Calculated properties

Hf3 S3 Se2 Te1, ultrathin sheet
functional: PBE0@PBE
electron affinity: 4.24 eV

MgZnSe2 in R3m, (11-20) surface, 4.1 Å film
functional: DFT (PBE)
surface energy: 0.30 J/m2